NiAl5, (110) film, about 8 Å thick, with Cu for the outermost Al / DFT-PBEsol / mean NN distance: 2.419 Å / thickness between the outermost atoms: 5.462 Å / substituent–host nearest-neighbor distance in the film: 2.438 Å